Computed values

At the HSE level, a (100)-oriented surface of La5IrGa2 in Pbam, No. 55 (15.8 Å thick film) shows a density of states within about 0.2 eV of the Fermi level of 0.778 states/eV per atom.
At the r²SCAN level, a (110)-oriented surface of CoNiCu3 in I4mm, No. 107 (7.0 Å thick film) shows a density of states within about 0.2 eV of the Fermi level of 0.625 states/eV per atom, a spin polarisation near the Fermi level of -57.51 % and a largest spin moment on one atom of 2.070 μB.
At the r²SCAN level, a (10-11)-oriented surface of Ta2Nb5Co6 in R-3m, No. 166 (12.6 Å thick film) shows a density of states within about 0.2 eV of the Fermi level of 1.192 states/eV per atom.
At the LDA level, the (110) surface of Ir2CuZn in P4mm (5.7 Å film) shows a density of states within about 0.2 eV of the Fermi level of 0.930 states/eV per atom.
At the GGA-PBEsol level, a (100)-oriented surface of NbMo4 in I4/m, No. 87 (10.6 Å thick film) shows a density of states within about 0.2 eV of the Fermi level of 0.925 states/eV per atom.
At the BEEF-vdW level, the (11-20) surface of Y4PtZn2Al in R-3m (12.4 Å film) shows a density of states within about 0.2 eV of the Fermi level of 0.713 states/eV per atom.
According to TASK, a (11-20)-oriented surface of La3Te2S in P-3m1, No. 164 (8.6 Å thick film) has a density of states within about 0.2 eV of the Fermi level of 0.511 states/eV per atom.
At the r²SCAN level, a (001)-oriented surface of MgYSc in P4/nmm, No. 129 (13.8 Å thick film) shows a density of states within about 0.2 eV of the Fermi level of 1.954 states/eV per atom.
At the HSE level, the (001) surface of HfZrCuSi4 in Cmcm (9.1 Å film) shows a density of states within about 0.2 eV of the Fermi level of 0.345 states/eV per atom.
According to mBEEF, a (110)-oriented surface of TaCo4Al5 in P4/mmm, No. 123 (4.0 Å thick film) has a density of states within about 0.2 eV of the Fermi level of 0.754 states/eV per atom.
According to OFR2, TiRu3Al2 in Cmmm, No. 65 has a density of states within about 0.2 eV of the Fermi level of 0.692 states/eV per atom.
According to optB88-vdW, the (100) surface of Ca2Pt2In in C2/c (14.5 Å film) has a density of states within about 0.2 eV of the Fermi level of 0.482 states/eV per atom.